Computed values

tetragonal intermetallic Nb6VRu (I4/mmm), 99Ru nuclear gamma resonance (NGR) spectrum | r²SCAN | chemical isomer shift of Ru relative to ruthenium metal: 0.12 mm/s | Ru quadrupole interaction eQV_zz: -0.06 mm/s | principal EFG component Vzz at the Ru site: -0.74 ×10²¹ V/m² | quadrupole asymmetry parameter for ruthenium: 0.05